crystal & system & functional & remark & Mo–O bond length [Å] & smallest bond length d(Mo–Mo) [Å] & longest Mo–Mo bond [Å] & d(Mo–O_ads) [Å] \\
\hline
0.5 ML O(3-fold hollow)/Mo(110)-(2×1) & surface Mo atom (bonded to O and 10 Mo, and to O of the adsorbate; 1.1 Å below the adsorbate-free surface's top heavy atom; one of 3 alike) beside reacted RuO4 (split into O3Ru (on Mo) and O (on Mo)), adsorbed at a surface density of 0.89 × 10¹⁴ per cm² & r2SCAN+rVV10 & other products may be lower & 2.05 & 2.62 & 3.26 & 1.99 \\